Calculated properties

With r2SCAN+rVV10, we obtain for the 121Sb nuclear gamma resonance (NGR) spectrum of Pd$_4$SnSb$_{12}$ [Im-3, No. 204] a Sb isomer shift δ (vs. InSb) of -1.94 mm/s, an e²qQ for Sb of 3.35 mm/s, a V$_{zz}$(Sb) of -7.65 ×10²¹ V/m² and a η$_Q$(Sb) of 0.97.
With r2SCAN+rVV10, we obtain for the 121Sb nuclear gamma resonance (NGR) spectrum of Ca$_8$Bi$_5$Sb [I-4, No. 82] a Sb isomer shift δ (vs. InSb) of 1.18 mm/s, an e²qQ for Sb of -2.07 mm/s, a V$_{zz}$(Sb) of 4.72 ×10²¹ V/m² and a η$_Q$(Sb) of 0.00.
With r2SCAN, we obtain for the 121Sb nuclear gamma resonance (NGR) spectrum of La$_2$Ir$_4$Ga$_3$Sb [P-4m2, No. 115] a Sb isomer shift δ (vs. InSb) of 2.24 mm/s, an e²qQ for Sb of 2.31 mm/s, a V$_{zz}$(Sb) of -5.27 ×10²¹ V/m² and a η$_Q$(Sb) of 0.00.
Calculations on the 121Sb nuclear gamma resonance (NGR) spectrum of Ba$_4$SbN [C2/c, No. 15] with r2SCAN+rVV10 yield a Sb isomer shift δ (vs. InSb) of 1.04 mm/s.
With r2SCAN, we obtain for the 121Sb Mössbauer spectrum of LaPt7Sb2P2 [I4/mmm] a Sb isomer shift δ (vs. InSb) of -1.51 mm/s, an e²qQ for Sb of 7.87 mm/s, a V$_{zz}$(Sb) of -18.0 ×10²¹ V/m² and a η$_Q$(Sb) of 0.00.
Calculations on the 121Sb nuclear gamma resonance (NGR) spectrum of AgScSbS$_4$ [Imma, No. 74] with r2SCAN yield a Sb isomer shift δ (vs. InSb) of -3.83 mm/s, an e²qQ for Sb of 1.82 mm/s, a V$_{zz}$(Sb) of -4.15 ×10²¹ V/m² and a η$_Q$(Sb) of 0.50.
With r2SCAN, we obtain for the 121Sb nuclear gamma resonance (NGR) spectrum of Nb$_3$V$_3$Sb$_2$ [R32, No. 155] a Sb isomer shift δ (vs. InSb) of 3.38 mm/s, an e²qQ for Sb of -0.10 mm/s, a V$_{zz}$(Sb) of 0.22 ×10²¹ V/m² and a η$_Q$(Sb) of 0.00.
Calculations on the 121Sb nuclear gamma resonance (NGR) spectrum of Sr$_2$Au$_{15}$Sb$_2$ [R-3m, No. 166] with r2SCAN yield a Sb isomer shift δ (vs. InSb) of -2.85 mm/s, an e²qQ for Sb of 1.92 mm/s, a V$_{zz}$(Sb) of -4.39 ×10²¹ V/m² and a η$_Q$(Sb) of 0.00.
With r2SCAN, we obtain for the 121Sb nuclear gamma resonance (NGR) spectrum of Zn$_2$GaSbO$_6$ [R3, No. 146] a Sb isomer shift δ (vs. InSb) of 7.91 mm/s, an e²qQ for Sb of -0.21 mm/s, a V$_{zz}$(Sb) of 0.49 ×10²¹ V/m² and a η$_Q$(Sb) of 0.00.
With r2SCAN, we obtain for the 121Sb nuclear gamma resonance (NGR) spectrum of Sr$_2$Pd$_6$SiSb [C2/m, No. 12] a Sb isomer shift δ (vs. InSb) of 2.25 mm/s, an e²qQ for Sb of -4.28 mm/s, a V$_{zz}$(Sb) of 9.75 ×10²¹ V/m² and a η$_Q$(Sb) of 0.32.
With r2SCAN+rVV10, we obtain for the 121Sb nuclear gamma resonance (NGR) spectrum of ordered K$_2$AuSb$_{0.5}$P$_{0.5}$ [Amm2, No. 38] a Sb isomer shift δ (vs. InSb) of 1.29 mm/s, an e²qQ for Sb of 6.06 mm/s, a V$_{zz}$(Sb) of -13.8 ×10²¹ V/m² and a η$_Q$(Sb) of 0.12.
With r2SCAN, we obtain for the 121Sb Mössbauer spectrum of La6Co13Sb [I4/mcm] a Sb isomer shift δ (vs. InSb) of 1.47 mm/s, an e²qQ for Sb of 0.12 mm/s, a V$_{zz}$(Sb) of -0.28 ×10²¹ V/m² and a η$_Q$(Sb) of 0.00.